{"formula": "O2 on the bare (11-20) face of 4H-SiC", "case": "adsorbed without dissociation, 0.93/nm²", "xc": "HSE06-D3//r²SCAN+rVV10", "remark": "the same calculation in r2SCAN+rVV10 missed its lab check", "adsorption energy (negative if bound) [eV]": -2.45}